Simulation summary

When Ca<sub>3</sub>YPd<sub>4</sub> in #123 is calculated with r2SCAN, the unscreened plasma energy of the conduction electrons is 4.77 eV, the minimum principal-axis bare plasma energy ħω_p,min is 4.55 eV, the lowest plasmon excitation energy is 9.88 eV, the plasmonic quality factor −ε<sub>1</sub>/ε<sub>2</sub> at 633 nm is 1.3, the absorptance averaged over the solar spectrum in the opaque limit is 33 % and the VLT (10 nm film) is 48 %.